Simulation summary

formula & space group & method & result \\
\hline
antiperovskite InMn3N & Pm-3m & r²SCAN & density 7.09 g/cm³; energy above competing phases -21 meV/atom; cohesive energy 3.71 eV/atom; states at Fermi level 0.52 per eV per atom \\
PbSn3Te4 (lead tin telluride) & Pm-3m & r2SCAN+rVV10 & density 6.88 g/cm³; energy above competing phases 5 meV/atom; cohesive energy 3.27 eV/atom \\
CaMnHf2Se6 & I41/amd & r²SCAN & density 5.79 g/cm³; energy above competing phases 69 meV/atom; cohesive energy 4.84 eV/atom \\
rubidium niobate (RbNbO3) & P4mm & r²SCAN & density 4.64 g/cm³; energy above competing phases 19 meV/atom; cohesive energy 5.85 eV/atom \\
CuAgBi intermetallic & P1 & r2SCAN+rVV10 & density 9.85 g/cm³; energy above competing phases 43 meV/atom; cohesive energy 3.24 eV/atom; states at Fermi level 0.26 per eV per atom \\
MgC (magnesium carbide) & P2_1/m & r2SCAN+rVV10 & density 1.98 g/cm³; energy above competing phases 49 meV/atom; cohesive energy 4.71 eV/atom; states at Fermi level 0.21 per eV per atom \\
magnesium cobalt sulfide (MgCo2S4) & Fd-3m & r²SCAN & density 3.87 g/cm³; cohesive energy 4.06 eV/atom \\
MnZrSe3 (manganese zirconium selenide) & R3c & r2SCAN+rVV10 & density 5.44 g/cm³; energy above competing phases 84 meV/atom; cohesive energy 4.74 eV/atom \\
ZrSbF7 & Cmme & r2SCAN+rVV10 & density 4.71 g/cm³; energy above competing phases 69 meV/atom; cohesive energy 4.98 eV/atom \\
Sc2GaO4 (scandium gallium oxide) & P2_1/c & r²SCAN & density 4.28 g/cm³; energy above competing phases 100 meV/atom; cohesive energy 6.34 eV/atom \\
Ni3PdSb3 (nickel palladium antimonide) & P6_3/mmc & r2SCAN+rVV10 & density 9.20 g/cm³; energy above competing phases 242 meV/atom; cohesive energy 3.99 eV/atom; states at Fermi level 0.58 per eV per atom \\
BaAg3P (barium silver phosphide) & Cmcm & r²SCAN & density 7.22 g/cm³; energy above competing phases 40 meV/atom; cohesive energy 3.30 eV/atom; states at Fermi level 0.13 per eV per atom \\
Mg4In2O7 (magnesium indium oxide) & P-1 & r²SCAN & density 5.19 g/cm³; cohesive energy 4.90 eV/atom \\
MgFeAg2 intermetallic & Pmma & r²SCAN & density 7.56 g/cm³; energy above competing phases 48 meV/atom; cohesive energy 3.10 eV/atom; states at Fermi level 0.36 per eV per atom \\
BaMgVF6 (barium magnesium vanadium fluoride) & C2/c & r2SCAN+U & density 4.46 g/cm³; energy above competing phases 13 meV/atom \\
SnBiGeO5 & P4/mmm & r2SCAN+rVV10 & density 6.78 g/cm³; energy above competing phases 317 meV/atom; cohesive energy 4.47 eV/atom; states at Fermi level 0.09 per eV per atom \\